{"compound": "monoclinic S3SbY", "space_group": "P21/m, monoclinic", "method": "r2SCAN+rVV10", "S a-axis RMS displacement at 298 K [Å]": 0.092, "rms displacement of S along the b axis at 298 K [Å]": 0.092, "square root of the c-axis mean-square displacement (MSD) of S at 298 K [Å]": 0.099}
{"compound": "SrMg2BiSb", "space_group": "P3m1", "method": "r2SCAN and r2SCAN+rVV10", "remark": "signs depend on the cell's orientation", "r33^el [pm/V]": 0.81, "r13^el [pm/V]": 0.13, "r22^el [pm/V]": 0.21, "r51^el [pm/V]": 0.13}
{"compound": "orthorhombic Ba5Sb4", "space_group": "Cmce, orthorhombic", "system": "at a temperature of 300 K", "method": "r2SCAN+rVV10", "frequency at 50% cumulative lattice thermal conductivity [1/cm]": 26, "frequency at 90% cumulative lattice thermal conductivity [1/cm]": 79}
{"compound": "orthorhombic AgNbO3", "space_group": "Cmcm, orthorhombic", "system": "holes", "method": "r2SCAN + SOC", "remark": "The undoped crystal's own electrons and holes change the coefficient by 10 μV/K or more up to 10¹⁸ per cm³ at 900 K, and the second set's often at heavier doping and lower temperature too. Those values hang on the gap, and on giving electrons and holes the same relaxation time. r2SCAN usually makes a gap too narrow. HSE06 gives these bands a gap of 2.36 eV", "maximum PF/τ at 300 K [×10¹⁰ W/(m K² s)]": 18, "maximum PF/τ at 600 K [×10¹⁰ W/(m K² s)]": 28, "maximum PF/τ at 900 K [×10¹⁰ W/(m K² s)]": 28}
{"compound": "rhombohedral AlBiO3", "space_group": "R3c, rhombohedral", "method": "r2SCAN meta-GGA", "max. polar LO freq. [1/cm]": 685}
{"compound": "monoclinic CeK3Se6Y2", "space_group": "C2/m, monoclinic", "method": "r2SCAN+rVV10", "frequency of the highest phonon mode [1/cm]": 222, "maximum longitudinal phonon frequency at the Gamma point [1/cm]": 221, "phonon band center [1/cm]": 128, "Debye temperature from the mean phonon frequency [K]": 245, "largest gap in the vibrational density of states (VDOS) [1/cm]": 0, "zero-point energy [meV atom⁻¹]": 23.8}
{"compound": "rhombohedral AlBiCdTe", "space_group": "R3m, rhombohedral", "method": "HSE06 + SOC", "relaxation-time-normalized electrical conductivity of the undoped crystal parallel to the a axis at 300 K [×10¹⁸ per Ω m s]": 0.12, "relaxation-time-normalized electrical conductivity of the undoped crystal parallel to the a axis at 600 K [×10¹⁸ per Ω m s]": 0.61, "relaxation-time-normalized electrical conductivity of the undoped crystal parallel to the a axis at 900 K [×10¹⁸ per Ω m s]": 1.4, "undoped electrical conductivity over relaxation time along the c axis at 300 K [×10¹⁸ per Ω m s]": 0.035, "undoped electrical conductivity over relaxation time along the c axis at 600 K [×10¹⁸ per Ω m s]": 0.20, "undoped electrical conductivity over relaxation time along the c axis at 900 K [×10¹⁸ per Ω m s]": 0.49}
{"compound": "orthorhombic CdCsSe3Y", "space_group": "Cmcm, orthorhombic", "method": "r2SCAN+rVV10", "frequency of the highest phonon mode [1/cm]": 226, "maximum longitudinal phonon frequency at the Gamma point [1/cm]": 226, "phonon band center [1/cm]": 116, "Debye temperature from the mean phonon frequency [K]": 223, "largest gap in the vibrational density of states (VDOS) [1/cm]": 0, "zero-point energy [meV atom⁻¹]": 21.6}
{"compound": "CsAuF6", "space_group": "R-3", "method": "r2SCAN meta-GGA", "Cs root mean square displacement (1D RMSD) at 0 K [Å]": 0.052, "Au root mean square displacement (1D RMSD) at 0 K [Å]": 0.041, "F root mean square displacement (1D RMSD) at 0 K [Å]": 0.078}
{"compound": "monoclinic Ca2Nb2O7", "space_group": "P21, monoclinic", "method": "HSE06 hybrid DFT", "electronic dielectric constant": 4.18, "n": 2.04, "refractive index anisotropy (Δn)": 0.098, "electronic zero-frequency reflectivity R(0)": 0.118, "αel [Å³ per formula unit]": 17.2, "measured": "refractive index 2.16 (single crystal, middle principal value)"}
{"compound": "orthorhombic BNi", "space_group": "Pnma, orthorhombic", "method": "r2SCAN meta-GGA", "Ni root mean square displacement (1D RMSD) at 0 K [Å]": 0.039, "B root mean square displacement (1D RMSD) at 0 K [Å]": 0.056}
{"compound": "double perovskite CoO6Sr2U", "system": "at a temperature of 300 K", "method": "r2SCAN+U", "upper cut-off frequency enclosing 50% of the integrated spectral thermal conductivity κ(ω) for 100 nm grains [1/cm]": 66, "upper cut-off frequency enclosing 90% of the integrated spectral thermal conductivity κ(ω) for 100 nm grains [1/cm]": 468}